ωB97M-V//ωB97X-D3(BJ) gives gaseous MoCl3(NH2)⁻ (anion of: amidotrichloromolybdenum) a 2S+1 (ground state) of 4.
detailed balance with unit sticking on optB88-vdW//rev-vdW-DF2 gives HI adsorbate on Al3Ti(110), Al-terminated (remark: the same calculation in rev-vdW-DF2 missed its lab check on binding energies; some starts fell apart, so it may be short-lived) a log10 k_des (s⁻¹) at 200 °C of 11.2, a log10 k_des (s⁻¹) at 300 °C of 11.7 and a log10 k_des (s⁻¹) at 400 °C of 12.0.
r2SCAN+rVV10 predicts that an F atom (in F5Mo; bonded to Mo, and to Rh of the surface; F-Mo 2.04 Å, F-surface Rh 2.23 Å; one of 2 alike) of the adsorbed product of the step MoF6 → MoF5* + F* on Rh(111) (clean surface) (adsorbed at an areal density of 1.01/nm²) (remark: the product may have lower forms) has a vertical offset Δz from the highest non-H atom of the pre-adsorption surface of 2.2 Å.
scalar-relativistic r2SCAN predicts that a single gas-phase pair of neutral F and Tl atoms (lowest-lying state found, unrestricted orbitals) has an excess of α over β electrons at an interatomic distance of 0.25 Å of 2, an excess of α over β electrons at an interatomic distance of 0.3 Å of 2, an excess of α over β electrons at an interatomic distance of 0.35 Å of 2, an excess of α over β electrons at an interatomic distance of 0.4 Å of 2, an excess of α over β electrons at an interatomic distance of 0.45 Å of 2 and an excess of α over β electrons at an interatomic distance of 0.5 Å of 2.
ωB97M-V//ωB97X-D3(BJ) predicts that gaseous RuCl2(NH2) (name: amidodichlororuthenium) has a ΔE for cation relaxation from the neutral equilibrium structure of -0.13 eV.
RPBE on r2SCAN+rVV10 geometries predicts that Fe single atom on pristine 1H-phase WSe2 monolayer, free-standing (remark: the same calculation in r2SCAN+rVV10 missed its lab check) has a binding strength at the deepest site, measured from the isolated atom (positive if bound) of 0.83 eV.
scalar-relativistic r2SCAN predicts that a single gas-phase pair of neutral O and Pd atoms (head-on approach along the lowest potential curve found, at the stated c.m. energy) (remark: not checked against measurements) has an internuclear separation at closest approach for E = 1000 eV of 0.4507 Å and an internuclear separation at closest approach for E = 3000 eV of 0.2929 Å.
ωB97M(2)//PBE0-D3(BJ) predicts that the gas-phase reaction CrO2I2 → CrO2I + I (remark: far from the other functionals) has a BDE at 298 K of 247.6 kJ mol⁻¹.
ωB97M-V/C-PCM//B3LYP-D4 predicts that the aqueous cleavage of the Si-O bond of Si(OH)3-OPO(OH)2 (a cluster model of phosphosilicate glass) by water (helped by H3PO4) (associative pathway, 3 additional explicit waters, etchant concentration 1 mol/L) (remark: this method missed its lab check; in ωB97M-V/SMD it lies below a neighboring minimum, so is no barrier from that side) has a free energy of the hydrogen-transfer transition state TS2 with respect to the isolated reactants at 25 °C of 34.2 kJ mol⁻¹.
r2SCAN+rVV10//rev-vdW-DF2 predicts that Ir(MeCp)(cod) adsorbed on Ir(211) (cod: 1,5-cyclooctadiene) (remark: the same calculation in rev-vdW-DF2 missed its lab check on binding energies) has a ΔG of adsorption at 200 °C and a pressure of 10 Pa, harmonic adsorbate model of -3.58 eV, a ΔG of adsorption at 300 °C and a pressure of 10 Pa, harmonic adsorbate model of -3.26 eV and a ΔG of adsorption at 400 °C and a pressure of 10 Pa, harmonic adsorbate model of -2.93 eV.
DFT (r2SCAN) gives Al in Fm-3m (fully relaxed (111)[1-10] shear deformation) a lowest vibrational frequency of a small supercell strained 10.5% in shear (rigid translations removed, imaginary shown as negative) of 2.71 THz and a lowest vibrational frequency of a small supercell strained 14% in shear (rigid translations removed, imaginary shown as negative) of 1.31 THz.
DFT (r2SCAN) gives a Ga atom (bonded to 5 O at 1.88 to 2.09 Å) (the lower in coupling of 2 such) in amorphous In-Ga oxide (In:Ga = 1:1) (defect-free, quenched sample 1) (remark: such values missed their lab check; a learned potential made the glass) a ⁷¹Ga C_Q of -19.2 MHz and a η (EFG) of 0.23.